Calculated properties

crystal & functional & remark & result \\
\hline
W on amorphous SiO2 & r2SCAN meta-GGA & a learned potential made the glass & effective work function of the metal on the dielectric 4.24 eV; workfunction of the detached gate metal 4.34 eV; unrelaxed interfacial separation energy per unit area 1.81 J m-2 \\
YRh2 (100)/Cs2PtCl6 (100) interface, lattice match 2 & r2SCAN+rVV10 & - & shortest interatomic distance across the interface 2.42 Å; potential step due to the interface dipole 0.271 eV \\
KHoS2 (0001)/monoclinic Al2O3 (100) interface & r2SCAN+rVV10 & - & work of separation W_sep 0.205 J m-2; shortest interatomic distance across the interface 2.85 Å; potential step due to the interface dipole -0.312 eV \\
LaAlO3 (10−14)/Ir (111) interface & r2SCAN+rVV10 & - & equilibrium interfacial distance d0 2.02 Å \\
P-3m1 Sb2Te(0001) on Fm-3m Cu(100), fit 3 & r2SCAN+rVV10 & - & work of separation W_sep 1.34 J m-2; shortest interatomic distance across the interface 2.47 Å; ΔΦ (film relative to the substrate) -0.322 eV \\
Pd (111)/V3Sb (110) interface, lattice match 2 & r2SCAN+rVV10 & - & work of separation W_sep 5.46 J m-2; shortest interatomic distance across the interface 2.45 Å; ΔΦ (film relative to the substrate) 1.43 eV \\
LiO (10-10)/LaOS (110) interface & r2SCAN+rVV10 with HSE06 band edges & - & valence band lineup (film measured from the substrate) -2.48 eV; conduction band lineup (film measured from the substrate) -0.627 eV \\
ZnGa2Se4 (100)/InGaP2 (001) [zincblende (100)] interface & r2SCAN+rVV10 & - & work of separation W_sep 0.485 J m-2; shortest interatomic distance across the interface 2.65 Å; potential step due to the interface dipole 0.875 eV \\